{"compound": "Cs₃Ag₂PuCl₉", "space_group": "P3̄m1, no. 164", "method": "r2SCAN+U", "product of resistivity and electron mean free path along the least favourable axis [×10⁻¹⁶ Ω m²]": 238, "transport spin polarisation [%]": 99}
{"compound": "KPa(PO₄)₂", "space_group": "P3̄, no. 147", "method": "r2SCAN", "distance to the convex hull [meV atom⁻¹]": 13, "cohesive energy Ec [eV per atom]": 5.91, "mass density [g/cm³]": 3.86, "ΔHf (incl. SOC) [eV per atom]": -2.860}
{"compound": "CdCl₂·2H₂O", "space_group": "C2/m, no. 12", "method": "r2SCAN+rVV10", "average QTAIM atomic volume of Cd [Å³]": 15.1, "average QTAIM atomic volume of O [Å³]": 18.9, "average QTAIM atomic volume of H [Å³]": 2.2, "average QTAIM atomic volume of Cl [Å³]": 30.2}
{"compound": "Ta₄CrSi₃", "space_group": "I4/mcm, no. 140", "method": "r2SCAN", "avg. Bader charge (Ta) [e]": 0.80, "avg. Bader charge (Cr) [e]": 0.47, "avg. Bader charge (Si) [e]": -1.23}
{"compound": "Au₆In₂Sb", "space_group": "P3̄m1, no. 164", "method": "r2SCAN", "formation energy per atom [eV per atom]": -0.09}
{"compound": "MgCu", "space_group": "Pm3̄m, no. 221", "method": "r2SCAN", "shortest Mg–Cu bond length [Å]": 2.70}
{"compound": "VSF3", "space_group": "P21/c", "method": "r2SCAN+U", "elastic constant C44 [GPa]": 23.7, "elastic constant C55 [GPa]": 23.0, "elastic constant C66 [GPa]": 20.6, "elastic constant C15 [GPa]": 3.5, "elastic constant C25 [GPa]": 7.8, "elastic constant C35 [GPa]": -13.1}
{"compound": "C₁₁H₂₀N₂O", "space_group": "P2₁, no. 4", "method": "r2SCAN+rVV10", "mh* along b [mₑ]": 16, "hole effective mass at 27° from the a* axis [mₑ]": 29, "hole effective mass along a direction 4° from [101̄] [mₑ]": 42}